r2SCAN run on ThGa (Cmcm) finished: transverse elastic wave velocity in the polycrystal = 2.200 km s⁻¹, θD^el = 246.4 K
PBEsol run on Al3GaO6 (R3) finished: ρ = 4.631 g/cm^3, average nearest-neighbor distance = 1.873 angstrom, a = 4.832 angstrom, unit-cell edge length c = 13.12 angstrom, avg. NN distance at the Ga site (3 neighbors) = 1.910 angstrom
LAK run on HfTi2MoSi4 (Pmmm) (remark: doubtful: it includes the strain energy of another functional's geometry) finished: formation energy = -0.28 eV/atom
PBEsol run on InGaS2, 2D sheet finished: directionally averaged hole effective mass (harmonic mean) = 4.031 m₀